Q: What does DFT-r2SCAN give for SrLi₄P₂ (R3̄m)?
A: The total magnetic moment per atom is 0.00 μ_B/atom.

Q: What does DFT-PBE give for CrPtCs₄Se₄ (Pmmn)?
A: The total magnetic moment per atom is 0.00 μ_B/atom.

Task: estimate the DFT-r2SCAN result for ThMn12-type Co₁₂Y.
Answer: total magnetic moment per atom 1.61 μ_B/atom

Q: What does DFT-r2SCAN give for USbS (P4/nmm) (remark: the magnetic order is undecided)?
A: The total magnetic moment per atom is 0.94 μ_B/atom.

Task: estimate the DFT-HSE06 result for FeVF6 (R-3).
Answer: total magnetic moment per atom 0.38 μ_B/atom

Task: estimate the DFT-PBE result for Nb₂Zr₃Si₃ (P6₃/mcm).
Answer: total magnetic moment per atom 0.00 μ_B/atom

Q: What does DFT-r2SCAN give for YNiIr2Si2 (Imma)?
A: The total magnetic moment per atom is 0.00 μ_B/atom.

Task: estimate the DFT-r2SCAN result for TiPbGeO₅ (Fmmm).
Answer: total magnetic moment per atom 0.00 μ_B/atom

Task: estimate the DFT-PBE result for Zr₅GaO₈ (P4̄m2).
Answer: total magnetic moment per atom 0.00 μ_B/atom

Task: estimate the DFT-HSE06 result for Cs2CaGe4 (R3).
Answer: total magnetic moment per atom 0.00 μ_B/atom

Q: What does DFT-r2SCAN give for Al3CrO6 (R3)?
A: The total magnetic moment per atom is 0.00 μ_B/atom.

Q: What does DFT-PBE give for TaNaH₆ (P6̄m2)?
A: The total magnetic moment per atom is 0.00 μ_B/atom.